Simulation summary

CoMnP2O7 (P1), at 300 K / r2SCAN+U / cutoff frequency for 50% of the phonon heat transport 94 cm-1
ThAu (#63) / r2SCAN / fractional change in magnetic moment per fractional change in volume 2.09 / bulk modulus under hydrostatic loading 94.6 GPa